Computed values

[r²SCAN+rVV10] clean (0001) surface of ruthenium, inhibitor layer of acetic acid (bound by AcOH → C2H3O2* + ½ H2), 1.57 nm² cell, 0.6 molecules per nm²: average O-Ru bond length to the surface = 2.09 Å, mean Bader charge summed over the atoms of a molecule's largest adsorbed fragment = -0.59 e, Δμ_z of the cell relative to the uninhibited surface, with z along the outward normal and positive meaning positive end outward = 0.36 e Å